monoclinic hafnia [#14], V_O-F_O pair, in its lowest form at each charge
functional: DD-r2SCAN
remark: not checked against measurements
(0/-) thermodynamic transition level above the valence band edge: 5.94 eV
pressure coefficient of the (0/-1) transition level relative to the valence band maximum: 13 meV/GPa
pressure coefficient of E_C − ε(0/-1): -5 meV/GPa

zinc blende silicon carbide, Nᵢ
functional: HSE
remark: a lower state may be missing; a charge may not be stable; this method missed its lab check
(0/-) thermodynamic transition level above the valence band edge: 2.22 eV
(0/-) thermodynamic transition level below the conduction band edge: 0.01 eV